Formula, Space group, Method, Remark, Enthalpy of formation [eV per atom]
SnIn4Se4, Pa-3, LDA, -, -0.45
Cr2IrSbO8, Cmmm, LDA, doubtful: it includes the strain energy of another functional's geometry, -1.81
BeMg3S4, I-42m, r2SCAN, -, -1.51
VSSe, Cm, BEEF-vdW, doubtful: it includes the strain energy of another functional's geometry, -0.79
SnIn2Co2Sb, R3m, r2SCAN, -, 0.06
Pt2SnSSe5, P3m1, HSE06, doubtful: it includes the strain energy of another functional's geometry, -0.42
TiTeSe, P-3m1, HSE06, doubtful: it includes the strain energy of another functional's geometry, -1.05
Pd2V2GeSi, Pmc2_1, HSE06, doubtful, -0.66
Ga2Fe2Te5, P-3m1, BEEF-vdW, not the ground state; doubtful: the cell isn't fully relaxed, -0.04
Rh2CrMg, P4/mmm, PET-OMat-S (machine-learned potential), -, -0.25
MoTi2ZrN4, R3m, PET-MAD-S 1.6 (machine-learned potential), -, -1.51
SmLiS2, R-3m, MACE-MPA-0 (machine-learned potential), -, -1.81
TiHfCSi, Pm, PET-OMAD-S (machine-learned potential), -, -0.79
Pd2TiZrSi2, P-4m2, HSE06, -, -0.83
CoIrMo, P2_1/m, r²SCAN+rVV10, -, -0.07
Ni7Pt5, Cm, PBEsol, -, -0.05